Simulation summary

r2SCAN + T-matrix and Boltzmann transport predicts that substitutional manganese (Mn(Si)) in Si (charge q = 0, 2S = 3, n_def = 1×10²⁰ cm⁻³, T = 300 K, BTE-RTA) (remark: this method missed its lab check; leaves out scattering by the defect's spin or reorientation; rough, as its electronic state depends on the k-points; sensitive to a small gap between the defect's levels) has a phonon frequency (below which 50% of the heat is carried) of 4.6 THz and a phonon mean free path (below which 50% of the heat is carried) of 49 nm.
r2SCAN + T-matrix and Boltzmann transport predicts that substitutional oxygen (O(C)) in cubic diamond (C) (+2 charge state, 1 × 10²⁰ defects per cm³, at 300 K within the relaxation time approximation, excluding scattering by free carriers) (remark: this method missed its lab check on dopants that give free carriers) has a phonon frequency (below which 50% of the heat is carried) of 7.5 THz and a phonon mean free path (below which 50% of the heat is carried) of 490 nm.
HSE06 (partly with r2SCAN force constants) + T-matrix and Boltzmann transport predicts that beryllium on the aluminum site (Be(Al)) in alpha-Al2O3 [R-3c] (q = -1, Be relaxed off-site, no electron–phonon scattering, defect density 1e20 cm⁻³, T = 300 K, relaxation time approximation) (remark: the same calculation in r2SCAN missed its lab check on dopants that give free carriers; the defect's scattering is probably a little low) has a phonon frequency (below which 50% of the heat is carried) of 4.4 THz and a phonon mean free path (below which 50% of the heat is carried) of 54 nm.
HSE06 (partly with r2SCAN force constants) + T-matrix and Boltzmann transport predicts that arsenic on the gallium site (As(Ga)) in GaInO4Zn [R3m] (ordered cell, defect charge +2, defect density 1e20 cm⁻³, relaxation time approximation at 300 K, scattering by free carriers not included) (remark: the same calculation in r2SCAN missed its lab check on dopants that give free carriers; the defect's scattering is probably a little low; the real, disordered material conducts heat much less well) has a phonon frequency (below which 50% of the heat is carried) of 1.7 THz and a phonon mean free path (below which 50% of the heat is carried) of 200 nm.
PBEsol (partly with r2SCAN force constants) + T-matrix and Boltzmann transport gives nickel in an interstitial position (Ni(i)) in c-BN (1e20 neutral defects per cm³ at 300 K, in the relaxation time approximation) (remark: the same calculation in r2SCAN missed its lab check; rough, as a distortion around the defect is nearly unstable) a phonon frequency (below which 50% of the heat is carried) of 12 THz and a phonon mean free path (below which 50% of the heat is carried) of 49 nm.
r2SCAN + T-matrix and Boltzmann transport gives gold on the aluminum site (Au(Al)) in AlN (defect density 1e20 cm-3, +1 charge state, 3 unpaired spins, 300 K, BTE-RTA, electron-phonon scattering not included) (remark: this method missed its lab check on dopants that give free carriers; the defect's scattering is probably a little low; leaves out scattering by the defect's spin or reorientation) a phonon frequency (below which 50% of the heat is carried) of 6.5 THz and a phonon mean free path (below which 50% of the heat is carried) of 71 nm.
r2SCAN + T-matrix and Boltzmann transport predicts that arsenic on the silicon site (As(Si)) in beta-N4Si3 (+1 charge state, 1 × 10²⁰ defects per cm³, at 300 K within the relaxation time approximation, excluding scattering by free carriers) (remark: this method missed its lab check on dopants that give free carriers; the defect's scattering is probably a little low; this method makes the pure crystal's conductivity far too high) has a phonon frequency (below which 50% of the heat is carried) of 3.5 THz and a phonon mean free path (below which 50% of the heat is carried) of 380 nm.
r2SCAN + T-matrix and Boltzmann transport predicts that Fe on C's site in 3C-SiC [F-43m] (neutral, Fe relaxed off the site, like an interstitial beside a vacancy, 1e20 defects/cm³, 300 K, relaxation-time approximation) (remark: this method missed its lab check; may not be converged in the phonon mesh) has a phonon frequency (below which 50% of the heat is carried) of 1.9 THz and a phonon mean free path (below which 50% of the heat is carried) of 3900 nm.
r2SCAN + T-matrix and Boltzmann transport predicts that carbon on the zinc site (C(Zn)) in OZn (q = +2, C relaxed off-site, no electron–phonon scattering, defect density 1e20 cm⁻³, T = 300 K, relaxation time approximation) (remark: this method missed its lab check on dopants that give free carriers; the defect's scattering is probably a little low; rough, as an atom is too loosely held to be harmonic) has a phonon frequency (below which 50% of the heat is carried) of 2.7 THz and a phonon mean free path (below which 50% of the heat is carried) of 14 nm.
PBEsol (partly with r2SCAN force constants) + T-matrix and Boltzmann transport gives boron vacancies in zinc-blende BP [F-43m] (-3 charge state, 1 × 10²⁰ defects per cm³, at 300 K within the relaxation time approximation, excluding scattering by free carriers) (remark: the same calculation in r2SCAN missed its lab check on dopants that give free carriers; from a small supercell, whose images affect the defect strongly; a lower structure may have been missed; this charge state may not be the stable one) a phonon frequency (below which 50% of the heat is carried) of 2.8 THz and a phonon mean free path (below which 50% of the heat is carried) of 940 nm.
PBEsol (partly with r2SCAN force constants) + T-matrix and Boltzmann transport gives molybdenum on the boron site (Mo(B)) in c-AsB (defect density 1e20 cm-3, +1 charge state, 2 unpaired spins, 300 K, BTE-RTA, electron-phonon scattering not included) (remark: the same calculation in r2SCAN missed its lab check on dopants that give free carriers; leaves out scattering by the defect's spin or reorientation; from a small supercell, whose images affect the defect strongly) a phonon frequency (below which 50% of the heat is carried) of 3.4 THz and a phonon mean free path (below which 50% of the heat is carried) of 140 nm.
HSE06 (partly with r2SCAN force constants) + T-matrix and Boltzmann transport gives iodine on the arsenic site (I(As)) in AsGa (+2 charge state, 1 × 10²⁰ defects per cm³, at 300 K within the relaxation time approximation, excluding scattering by free carriers) (remark: the same calculation in r2SCAN missed its lab check on dopants that give free carriers; the defect's scattering is probably a little low) a phonon frequency (below which 50% of the heat is carried) of 1.3 THz and a phonon mean free path (below which 50% of the heat is carried) of 270 nm.
PBEsol (partly with r2SCAN force constants) + T-matrix and Boltzmann transport predicts that hydrogen in an interstitial position (H(i)) in wurtzite BeO [P63mc] (+1 charge state, 1 × 10²⁰ defects per cm³, at 300 K within the relaxation time approximation, excluding scattering by free carriers) (remark: the same calculation in r2SCAN missed its lab check on dopants that give free carriers; the defect's scattering is probably a little low; rough, as an atom is too loosely held to be harmonic) has a phonon frequency (below which 50% of the heat is carried) of 9.5 THz and a phonon mean free path (below which 50% of the heat is carried) of 49 nm.
r2SCAN + T-matrix and Boltzmann transport predicts that lead on the germanium site (Pb(Ge)) in zinc-blende GeSi (RTA, T = 300 K, defect concentration 1×10²⁰ cm⁻³, charge state 0, ordered model) (remark: this method missed its lab check; the real, disordered material conducts heat much less well) has a phonon frequency (below which 50% of the heat is carried) of 2.2 THz and a phonon mean free path (below which 50% of the heat is carried) of 130 nm.
r2SCAN + T-matrix and Boltzmann transport gives hydrogen in an interstitial position (H(i)) in alpha-Ga2O3 [R-3c] (+1 charge state, 1 × 10²⁰ defects per cm³, at 300 K within the relaxation time approximation, excluding scattering by free carriers) (remark: this method missed its lab check on dopants that give free carriers; the defect's scattering is probably a little low) a phonon frequency (below which 50% of the heat is carried) of 2.5 THz and a phonon mean free path (below which 50% of the heat is carried) of 67 nm.
PBEsol (partly with r2SCAN force constants) + T-matrix and Boltzmann transport predicts that interstitial H in zinc-blende AlAs [F-43m] (charge -1, no free-carrier scattering, 1e20 defects/cm³, 300 K, relaxation-time approximation) (remark: the same calculation in r2SCAN missed its lab check on dopants that give free carriers; the defect's scattering is probably a little low) has a phonon frequency (below which 50% of the heat is carried) of 1.5 THz and a phonon mean free path (below which 50% of the heat is carried) of 290 nm.
PBEsol (partly with r2SCAN force constants) + T-matrix and Boltzmann transport predicts that sodium on the magnesium site (Na(Mg)) in MgO (-1 charge state, 1 × 10²⁰ defects per cm³, at 300 K within the relaxation time approximation, excluding scattering by free carriers) (remark: the same calculation in r2SCAN missed its lab check on dopants that give free carriers; the defect's scattering is probably a little low) has a phonon frequency (below which 50% of the heat is carried) of 6.2 THz and a phonon mean free path (below which 50% of the heat is carried) of 38 nm.
HSE06 (partly with r2SCAN force constants) + T-matrix and Boltzmann transport gives substitutional yttrium (Y(Ge)) in Ge (q = -1, Y relaxed off-site, no electron–phonon scattering, defect density 1e20 cm⁻³, T = 300 K, relaxation time approximation) (remark: the same calculation in r2SCAN missed its lab check on dopants that give free carriers; from a small supercell, whose images affect the defect strongly; rough, as an atom is too loosely held to be harmonic) a phonon frequency (below which 50% of the heat is carried) of 0.80 THz and a phonon mean free path (below which 50% of the heat is carried) of 780 nm.
r2SCAN + T-matrix and Boltzmann transport gives P on In's site in wurtzite InN [P63mc] (charge +2, no free-carrier scattering, 1e20 defects/cm³, 300 K, relaxation-time approximation) (remark: this method missed its lab check on dopants that give free carriers; the defect's scattering is probably a little low) a phonon frequency (below which 50% of the heat is carried) of 1.5 THz and a phonon mean free path (below which 50% of the heat is carried) of 480 nm.